First-principles data

According to ωB97M-V//ωB97X-D3(BJ), gaseous Co(CO)(PMe3) (name: carbonyl(trimethylphosphine)cobalt) (remark: not checked against measurements) has an adiabatic ionization energy of 5.39 eV.